Computed values

Within r²SCAN, Nb5Mn4Ni [P4/mmm, no. 123] is found to have a reflectance R at λ = 589 nm of 60.40 %, a refractive index n (λ = 589 nm) of 4.899, an extinction coefficient k at 589 nm of 3.832, a refractive index n (λ = 193 nm) of 0.797 and an extinction coefficient k at 193 nm of 2.851.